Calculated properties

| Crystal | System | Method | Remark | Equilibrium defect charge state across the full band gap of InP [e] |
|---|---|---|---|---|
| an O vacancy near the interface of HfO2 on In-terminated InP(001) | 2.1 Å into the amorphous HfO2 from interface 1, the upper cation-terminated (001) face of InP against HfO2, at a site bonded to 3 Hf | TASK | one site in one model; shallow levels aren't counted; includes a wider rearrangement of the stack; a lower structure may be missing | 2 |